DFT results

Se2 Te1 Zn3 (Imm2) by GGA-PBEsol (remark: doubtful) => static relative permittivity 10.9